DFT results

P-substituted TiO2 (rutile phase, 4 P replacing Ti, 1 Ti vacancy, 12 f.u. cell), lowest arrangement found, stress-free, space group C2 by PBEsol (remark: not checked against measurements; the rutile cell is partly reconstructed) → lowest Γ-point optical phonon frequency (35-atom cell, no LO-TO splitting) 74 1/cm, highest Γ-point optical phonon frequency (35-atom cell, without LO-TO splitting) 1151 1/cm